DFT results

CoBi31O32Se16 in No. 99 | r2SCAN | calculated energy band gap: 0.00 eV
AgFe2Mo3O12 in P-1 | r2SCAN+U | Gibbs free energy of OH adsorption: 0.95 eV | O₂ evolution overvoltage: 1.03 V | ΔG(OH* → O*): 2.26 eV | unsigned offset of the step free energy ΔG(OH → O) from 1.6 eV: 0.66 eV
Ag3AsSe4 in P21, no spin | r2SCAN+rVV10 | formation energy from the elements: -0.09 eV atom⁻¹
FeVAs2 in No. 60 | r2SCAN | magnetic moment: 0.00 Bohr magnetons per atom
Sc4TiN4 in R-3m | r2SCAN | ECS flatness: 1.032
SrTm7Ta8C16 in P-1 | r2SCAN (remark: 4f levels left out) | calculated energy band gap: 0.00 eV
Pd2Gd4LiSb in No. 140, (103) slab | r2SCAN | surface formation energy: 1.02 J m-2
Ag in Im-3m, no spin | r2SCAN | ρ: 10.29 g cm⁻³ | cohesive energy Ec: 2.84 eV atom⁻¹ | density of states at the Fermi level: 0.271 per eV per atom; vs experiment: Ag (Fm-3m): cohesive energy 2.95 eV per atom (0 K); Ag (cubic close-packed, Fm-3m): density 10.5 g/cm³
VBr3 (vanadium tribromide) in No. 148 | optB88-vdW | interlayer sliding barrier: 1.23 meV Å⁻² | interlayer sliding barrier (at the harder gap if there are two): 1.23 meV Å⁻²
CsOsO3N (cesium nitridotrioxoosmate(VIII)) in No. 62 | HSE06 | calculated energy band gap: 4.31 eV
Pr24Mg7Pt in P4/mmm | r2SCAN | formation energy from the elements: -0.06 eV atom⁻¹
SbO5As in No. 19 | HSE06 | calculated energy band gap: 3.94 eV
YSiI in No. 164 | r2SCAN+rVV10 | E_exfol: 15.18 meV Å⁻²
SnPb3K8Cl16 in No. 12 | r2SCAN+rVV10 | formation energy from the elements: -1.91 eV atom⁻¹
Cr4Sn3(CPO4)(PO4)7 in Cm | r2SCAN+U | volume per atom: 11.8 Å³ per atom
Ga2Mg2Se5 in No. 164 | HSE06 | calculated energy band gap: 1.38 eV
NiAs-type nickel bismuthide, (10-11) slab, treated as non-magnetic | r2SCAN | work function φ: 4.34 eV
ZrRu3C in Pm-3m | r2SCAN | G: 167 GPa | Young's modulus E: 417 GPa
NbBa3O6 in No. 1 | r2SCAN (remark: the magnetic order is undecided) | magnetic moment: 0.10 Bohr magnetons per atom
Al4Bi2O9 in No. 55 | a search for surface states (r2SCAN) (remark: may differ on a face or cut of like energy) | calculated energy depth to which empty surface states extend into the bandgap: 0.00 eV | calculated extension of filled surface states into the gap from the valence band edge: 0.00 eV | calculated total extent of surface states into the band gap: 0.00 eV
Si5O(PO4)6 (silicon oxide phosphate) in No. 148 | HSE06 | calculated energy band gap: 7.84 eV
LuLi3Cl6 in No. 5 | r2SCAN | ρ: 3.13 g cm⁻³ | decomposition energy (negative if stable): 4 meV per atom | cohesive energy Ec: 3.95 eV atom⁻¹
Tl2MoO4 (thallium(I) molybdate) in No. 5 | r2SCAN | formation energy from the elements: -1.68 eV atom⁻¹
VNdO3 in No. 62 | r2SCAN+U+rVV10 | ρ: 6.85 g cm⁻³ | decomposition energy (negative if stable): -123 meV per atom; vs experiment: density 6.868 g/cm³ (perovskite, from unit-cell volume)